Calculated properties

[rev-vdW-DF2] CH3 adsorbed on Si-terminated NbSi2(10-12) precovered with 5.2 I per nm², surface cell area 1.53 nm²: d(C_ads–Si_surf), shortest = 1.90 Å, intramolecular C–H bond length of the adsorbed species = 1.10 Å